At the PET-MAD-S 1.6+D3(BJ) (machine-learned potential) level, TlHSe [P-1, No. 2] shows an energy of formation of -0.13 eV per atom.

According to PET-OMAD-S (machine-learned potential), Cu2AuZn3 [P4/mmm] (remark: doubtful: it relaxed to a cell whose proportions differ from the given one's by over 8%; without LO-TO splitting) has a top optical phonon of 194 cm⁻¹.

At the GGA-PBEsol level, HfO2 [Pca21] (+2% biaxial strain in the (100) plane) shows a lowest optical phonon at the zone centre (negative if imaginary) of 111.8 cm⁻¹, a mean lattice thermal conductivity at 300 K of 8.888 W/(m K) and a mean lattice thermal conductivity at 300 K with a single isotope of each element of 8.908 W/(m K). As measured, unstrained HfO2 (phase not stated) has a thermal conductivity of 1.67 W/(m K) (311 K).

According to HSE, In3ScO6 [R-3, No. 148] has a computed smallest direct gap of 3.692 eV.

At the PBEsol+SOC level, Ti3WAu2 [P4/mmm, No. 123] (remark: doubtful) shows a net moment of 0.15 μB per atom.

At the HISS level, Ga5NP4 [R3m] shows a mean electron mass of 0.16 electron masses.

According to BEEF-vdW, ZrTiPbN2 [Cmcm, No. 63] (constrained to the ZrTiPbO2 lattice) has a density of states within about 0.2 eV of the Fermi level of 0.426 states/eV per atom.

According to TASK, MgIn2Se2Te2 [C2] (remark: doubtful) has a hole mass (harmonic mean over directions) of 0.401 m_e.